Simulation summary

| Crystal | Symmetry | Case | Method | Remark | Result | observed |
|---|---|---|---|---|---|---|
| LiAg | P3m1, No. 156 | - | GGA-PBEsol | - | density of states within about 0.2 eV of the Fermi level 0.341 states/eV per atom; mean Fermi velocity 9.559 10⁵ m/s | - |
| TiBi₂AlO₆ | R3̄, No. 148 | +2.4% biaxial strain in the (0001) plane | GGA-PBEsol | - | density of states within about 0.2 eV of the Fermi level 0.263 states/eV per atom; energy relative to the unstrained cell 13.66 meV/atom; mean in-plane stress, positive in tension 7.912 GPa | - |
| HfZrTiN3 | Imm2 | - | GGA-PBE | - | density of states within about 0.2 eV of the Fermi level 0.398 states/eV per atom | - |
| Cu₂Mn₂AsPb | P4mm, No. 99 | - | PW91 | - | density of states within about 0.2 eV of the Fermi level 0.421 states/eV per atom; spin polarisation near the Fermi level -28.74 %; largest spin moment on one atom 3.836 μB | - |
| MoVC₂ | P3̄m1, No. 164 | - | PBE+SOC | - | density of states within about 0.2 eV of the Fermi level 0.727 states/eV per atom; mean Fermi velocity 3.067 10⁵ m/s | - |
| FeAs | Pnma | on the lattice of FeP | vdW-DF-cx | doubtful | density of states within about 0.2 eV of the Fermi level 0.329 states/eV per atom | - |
| palladium silicide | P6₃/mmc, No. 194 | - | GGA-PBEsol | - | density of states within about 0.2 eV of the Fermi level 0.465 states/eV per atom | - |
| Ga4AsBi3 | Amm2 | - | GGA-PBE | - | density of states within about 0.2 eV of the Fermi level 0.129 states/eV per atom | - |
| Li₂AgVO₄ | P6̄m2, No. 187 | on the lattice of Li2AgNbO4 | r2SCAN meta-GGA | - | density of states within about 0.2 eV of the Fermi level 0.208 states/eV per atom | - |
| Ge₂SbGaTe₅ | P3m1, No. 156 | - | WC | - | density of states within about 0.2 eV of the Fermi level 0.297 states/eV per atom | - |
| In₂AgZn | Fm3̄m, No. 225 | - | RPBE | - | density of states within about 0.2 eV of the Fermi level 0.405 states/eV per atom; mean Fermi velocity 13.85 10⁵ m/s | - |
| cubic nickel oxide | - | - | WC | not the ground state | density of states within about 0.2 eV of the Fermi level 0.670 states/eV per atom; mean Fermi velocity 3.081 10⁵ m/s; spin polarisation near the Fermi level -0.19 %; largest spin moment on one atom 1.358 μB | ordered moment = 1.77 μB (for Ni) |
| Zn₆GaBi | R3̄m, No. 166 | - | GGA-PBE | - | density of states within about 0.2 eV of the Fermi level 0.332 states/eV per atom | - |
| ScTi₃N₄ | Pm3̄m, No. 221 | on the lattice of ScIn3N4 | GGA-PBE | - | density of states within about 0.2 eV of the Fermi level 0.563 states/eV per atom | - |
| PdTaNbSe₆ | Cm, No. 8 | +0.75% biaxial strain in the (001) plane | rVV10 | - | density of states within about 0.2 eV of the Fermi level 0.164 states/eV per atom; energy relative to the unstrained cell 0.799 meV/atom; mean in-plane stress, positive in tension 0.720 GPa | - |
| molybdenum diphosphide | Cmc2₁, No. 36 | +1.5% shear strain between [100] and [010] | r2SCAN meta-GGA | - | density of states within about 0.2 eV of the Fermi level 0.160 states/eV per atom; energy relative to the unstrained cell 1.309 meV/atom; shear stress 1.896 GPa | - |